Simulation summary

Calculations on Cs2Cd2I5Br (space group I4/mmm) with DFT (LDA) yield an incompressibility of 27 GPa.
Calculations on SnGeSi4 (space group Imm2) with DFT-PBEsol yield an incompressibility of 78 GPa.
Calculations on TiTaNbC3 (space group I4mm) with DFT-PBEsol yield an incompressibility of 311 GPa.
Experiment gives Nb (Im-3m) a bulk modulus of 170.2 GPa (300 K). Calculations on Nb (space group Im-3m) with DFT-PBEsol yield an incompressibility of 183 GPa.
In experiments on CdSe (P63mc), the bulk modulus is 53 GPa. Calculations on zinc-blende CdSe (space group F-43m) with DFT-PBEsol yield an incompressibility of 53 GPa.
With PET-MAD-S 1.6 (machine-learned potential), we obtain for MoSi3C4 (space group P3m1) an incompressibility of 209 GPa.
Measurements on AlN (wurtzite, P63mc) find a bulk modulus of 210 GPa (300 K, adiabatic, derived from single-crystal stiffnesses). Calculations on AlN (space group P-6m2) with rVV10 yield an incompressibility of 91 GPa.
Calculations on In3Al3P2Sb4 (space group Cm) with PET-OMat-S (machine-learned potential) yield an incompressibility of 47 GPa.
With DFT-PBE, we obtain for WSiC2 (space group R3m) an incompressibility of 221 GPa.
With PET-OMAD-S (machine-learned potential), we obtain for K2Ba3SrCa2 (space group R3m) an incompressibility of 10 GPa.
With PET-OMAD-S (machine-learned potential), we obtain for InGa6As2Sb5 (space group R3m) an incompressibility of 51 GPa.
With PET-OMat-S (machine-learned potential), we obtain for Al4As3P (space group P-43m) an incompressibility of 71 GPa.
Calculations on Cs2PbGeBr6 (space group I4/m) with PET-OMAD-S (machine-learned potential) yield an incompressibility of 22 GPa.
With DFT (LDA), we obtain for ZrTiN (space group Pmn21) an incompressibility of 211 GPa.
Calculations on AlGaS3 (space group R3c) with DFT-PBEsol yield an incompressibility of 101 GPa.
With DFT-PBEsol, we obtain for K4Se5S (space group Cm) an incompressibility of 18 GPa.
With PET-OMAD-S (machine-learned potential), we obtain for Nb4CN2 (space group I4/mmm) an incompressibility of 251 GPa.
With DFT-PBE, we obtain for Zn2SnGeO6 (space group R3) an incompressibility of 142 GPa.
With PBE+D3(BJ), we obtain for Al3GaTe2Se2 (space group P3m1) an incompressibility of 29 GPa.
With DFT-PBEsol, we obtain for Li3Cu (space group Pm-3m) an incompressibility of 28 GPa.
Calculations on InGaScAlO6 (space group Cm) with MACE-MPA-0 (machine-learned potential) yield an incompressibility of 139 GPa.
With PET-OMAD-S (machine-learned potential), we obtain for Mg2ZnHgSeTe3 (space group Pm) an incompressibility of 40 GPa.
Calculations on Ni2GeSi (space group Pmc2_1) with PET-OMat-S (machine-learned potential) yield an incompressibility of 148 GPa.
With PET-MAD-S 1.6+D3(BJ) (machine-learned potential), we obtain for Y2In2Ga3AlN8 (space group Pm) an incompressibility of 148 GPa.